DFT results

| formula | symmetry | case | functional | remark | result |
|---|---|---|---|---|---|
| single manganese solute atom on a substitutional site 2.5 Å below the (110) surface of copper | - | - | r²SCAN+rVV10 on rescaled rev-vdW-DF2 geometries | the same calculation in rev-vdW-DF2 missed its lab check on pure metals | E_f(Mn_Cu) referenced to a free Mn atom and solid Cu -3.41 eV; energy of segregation from the corresponding site 3.7 Å deep to this site (negative if favorable) -0.12 eV |
| reaction Ru(CH3CH)Cp(CO)2* → RuCp(CO)2* + CH3CH* on Ru(10-15) | - | - | r²SCAN+rVV10//rev-vdW-DF2 | the same calculation in rev-vdW-DF2 missed its lab check | activation energy (Ea) relative to the adsorbed reactant state 0.00 eV |
| clean (100)-oriented TiN surface | - | reaction PhSH → SH* + C6H5* (PhSH = benzenethiol), lateral cell area: 1.16 nm² | r²SCAN+rVV10 | - | dTS(C–S) of the bond cleaved in the reaction 2.26 Å; lower bound on the magnitude of the imaginary vibrational frequency at the transition state 228 1/cm |
| ZrO2:Ti (Pca2₁, Ti on 6.25% of cation sites) | - | (001) film, 0% biaxial strain, Zr30Ti2O64 SQS cell, single domain, axis 1 = long axis, axis 3 ∥ P (fluorite reference) | DFT (LDA) | not checked against measurements | piezoelectric modulus e33 -1.94 C/m²; piezoelectric modulus e31 -1.70 C/m²; piezoelectric modulus e32 -1.99 C/m²; piezoelectric modulus e15 -0.31 C/m²; piezoelectric modulus e24 0.81 C/m² |
| HfSiO4 | I41/amd | interstitial H, net spin 0 μB at charge +1 and 1 μB at charge 0 | DD-r²SCAN | one charge is never the lowest (negative U); such values missed their lab check | relaxation energy in charge state +1, from the equilibrium geometry of charge state 0 4.82 eV; relaxation energy in charge state 0, from the equilibrium geometry of charge state +1 1.40 eV |
| an isolated pair of neutral Kr and Hf atoms | - | lowest electronic state found, relative to the separate atoms | scalar-relativistic LDA | not checked against measurements | two-body interaction energy at 0.8 Å separation 532.0 eV; two-body interaction energy at 0.9 Å separation 330.9 eV; two-body interaction energy at 1 Å separation 211.1 eV |
| gaseous TiMeCl⁺ | - | cation of: chloro(methyl)titanium | ωB97M-V//ωB97X-D3(BJ) | - | ground-state 2S + 1 value 2 |
| cleavage of hydrogen from surface-bound CH3NH2, with CH2NH2 and H both staying adsorbed, on C54-TiSi2(111) terminated by silicon | - | - | harmonic transition-state theory on optB88-vdW//rev-vdW-DF2 | the same calculation in rev-vdW-DF2 missed its lab check on barriers; the barrier may be too low, as DFT didn't follow the whole path | log10 kf(200 °C) in s⁻¹ -1.4; log10 kf(300 °C) in s⁻¹ 1.0; log10 kf(400 °C) in s⁻¹ 2.6; 300 °C reverse rate constant per site at unit coverages, log10(k/s⁻¹) 2.7; log10 of the probability of reaction per surface impingement from the gas at 300 °C -9.1 |
| amorphous SiO2 with 4.1 OH per nm² | - | RuO4 adsorbed on a full inhibitor layer of CF3COOH (bound by CF3COOH + OH* → C2O2F3* + H2O; 3.4 per nm²), less one molecule per cell,, 1.45 nm² cell | transition-state theory on ωB97M-V//r²SCAN+rVV10 | not checked against measurements; one patch of a glass that a learned potential made; the slab has a lower form; with estimated vibrations | Arrhenius E_des for intact molecular desorption at 250 °C 0.37 eV; decadic logarithm of the molecular desorption rate constant in s⁻¹ at 150 °C 11.0; decadic logarithm of the molecular desorption rate constant in s⁻¹ at 250 °C 11.8; decadic logarithm of the molecular desorption rate constant in s⁻¹ at 350 °C 12.4 |
| isolated neutral As–Lu diatomic system | - | lowest state found, impact parameter b = 0, vs. Ecm | scalar-relativistic LDA | not checked against measurements | distance of closest approach r0 at E = 1 eV 1.830 Å; distance of closest approach r0 at E = 3 eV 1.760 Å; distance of closest approach r0 at E = 10 eV 1.603 Å; distance of closest approach r0 at E = 30 eV 1.386 Å; distance of closest approach r0 at E = 100 eV 1.126 Å; distance of closest approach r0 at E = 300 eV 0.890 Å |
| Al(C2H5)2Cl/Al3Sc(111) with mixed Al/Sc termination | - | - | rev-vdW-DF2 | this method missed its lab check on binding energies | adsorption free energy in the harmonic approximation at 200 °C and 10 Pa -0.35 eV; adsorption free energy in the harmonic approximation at 300 °C and 10 Pa -0.08 eV; adsorption free energy in the harmonic approximation at 400 °C and 10 Pa 0.20 eV |
| amorphous ternary oxide containing indium and zinc in a mole ratio of 1 to 5 | - | Zn atom (neighbours O at 1.89, 1.94 and 1.97 Å; nearest metal Zn at 3.00 Å; 2.28 Å from the defect) at an O vacancy (charge +1; the missing O was bonded to 1 In and 3 Zn; nearest metals Zn at 2.0 Å, In at 2.0 Å, Zn at 2.3 Å, Zn at 2.4 Å and Zn at 3.6 Å) | LAK on r²SCAN geometries | a learned potential made the glass; this form is never the stable one in HSE06 | integrated s spin density within the atom's PAW sphere 0.003 electrons; p-orbital spin population in the atom's PAW sphere 0.009 electrons; d-orbital spin population in the atom's PAW sphere 0.008 electrons |
| NH2⁺ + ScH2 + 2e⁻ fragmentation channel of gas-phase ScH2(NH2) under electron impact | - | - | CCSD(T)//ωB97X-D3(BJ) | not checked against measurements | thermochemical threshold at 0 K 15.70 eV |
| bulk InF3 crystal | R-3c | etch reaction InF3(s) + CH4(g) → InF2(CH3)(g) + HF(g) | HSE06-D3(BJ)//r²SCAN+rVV10 | only r2SCAN+rVV10 has a lab check's verdict | net reaction energy per atom removed 3.62 eV |
| isolated neutral Ca–Co diatomic system | - | μ < 0 if Co is δ−, lowest-energy electronic solution found | scalar-relativistic r²SCAN | - | dipole at 1.1 Å internuclear separation -3.32 D; dipole at 1.2 Å internuclear separation -3.93 D; dipole at 1.3 Å internuclear separation -4.36 D; dipole at 1.4 Å internuclear separation -4.60 D; dipole at 1.5 Å internuclear separation -4.67 D; dipole at 1.6 Å internuclear separation -4.67 D |
| an isolated pair of neutral Fe and Se atoms | - | lowest electronic state found, spin-unrestricted | scalar-relativistic MP2 | less sure, as one determinant describes the pair poorly; unlike r2SCAN's | 2M_S at R = 1 Å 0.00 |